DFT results

compound  symmetry  case  method  result
Ge2Ni6Si  P-62m, No. 189  -  PBEsol  softest optical mode frequency at q = 0 (negative if unstable) 114.6 cm⁻¹
C2SiZr  P3m1, No. 156  -  PET-OMat-S (machine-learned potential)  formation energy from the elements -0.03 eV per atom
HfS2  Fd-3m, No. 227  -  rev-vdW-DF2  cell volume per atom 22.4 Å³/atom
Al5CoNiRu3  P4mm, No. 99  at a pressure of 12 GPa  r²SCAN  (V − V0)/V0 -5.144 %